DFT results

glassy InGaZnO4, O atom (bonded to 3 In and 1 Zn; 2.75 Å from the defect) at an O vacancy (charge 0; the missing O was bonded to 2 In and 2 Zn; nearest metals In at 1.7 Å, Zn at 1.8 Å, In at 2.4 Å, Ga at 3.0 Å and Zn at 3.5 Å) / HSE06 on r²SCAN geometries (remark: such values missed their lab check; a learned potential made the glass; includes a lasting rearrangement of the glass) / quadrupole coupling C_Q of ¹⁷O 4.27 MHz